Computed values

Formula  Symmetry  Case  Method  VBM depth below vacuum [eV]
Zr2TiS3Se3  Cm  two-dimensional structure, 2 layers  r2SCAN+D3(BJ)  5.99